First-principles data

DFT-r2SCAN gives hexagonal Au1 S2 Ta1 (No. 194) (remark: metallic, and in good metals electrons carry most of the heat) a bulk over shear modulus of 2.34, a longitudinal sound speed of 4.41 km/s, a transverse sound speed of 2.30 km/s, a mean sound speed of 2.57 km/s, a Debye temperature of 289 K and a minimum lattice thermal conductivity of 0.71 W/(m K).